First-principles data

formula & symmetry & case & method & result \\
\hline
N$_{3}$ScW & No. 11 & - & GGA-PBEsol & a-axis length 5.294 Å; cell length b 3.447 Å; unit-cell edge length c 7.883 Å; ρ$_{calc}$ 6.569 g cm⁻³; average nearest-neighbor distance ⟨d$_{NN}$⟩ 1.902 Å; conventional unit cell angle β 107.9 ° \\
ordered TaSnS$_{3.5}$Se$_{0.5}$ & No. 156 & +1.5% strain applied along the [11$\bar{2}$0] axis & r2SCAN+SOC & N(E) within ~0.4 eV of E$_{F}$ 0.312 states/eV per atom \\